[LAK on r2SCAN geometries] a-InGaZnO (In:Ga:Zn = 1:1:2), nearest metal to an H on metal at an O vacancy holding two H (charge 0) (remark: such values missed their lab check, which had only other elements; a learned potential made the glass; some sites include a lasting rearrangement of the glass): site-averaged magnitude of C_Q for ¹¹⁵In (5 sites with In in that position) = 318 MHz, unsigned quadrupolar coupling C_Q of the ¹¹⁵In nucleus, lowest value among 5 sites where the species is In = 188 MHz, magnitude of the ¹¹⁵In NQCC C_Q, highest of 5 In-occupied sites = 442 MHz, 1σ spread in the magnitude of C_Q(¹¹⁵In) across 5 In sites = 94 MHz
[B2GP-PLYP-D3(BJ)//ωB97X-D3(BJ)] gaseous TaEtCl, name: chloro(ethyl)tantalum (remark: a ground state's spin is unsure): quartet-state electronic energy with respect to the doublet state = 0.15 eV
[B2GP-PLYP-D3(BJ)//ωB97X-D3(BJ)] splitting of a free RhHF2 molecule into neutral RhHF and F fragments (remark: not checked against measurements): energy required to break the bond at T = 0 K = 3.86 eV
[PBE0-D3(BJ)] gas-phase reaction SiH3(OSiMe3) → SiH3 + OSiMe3 (remark: not checked against measurements): bond dissociation energy at 298 K (as an enthalpy) = 508.5 kJ mol⁻¹, ΔS of reaction at T = 298 K and p = 1 bar = 159 J/(mol K)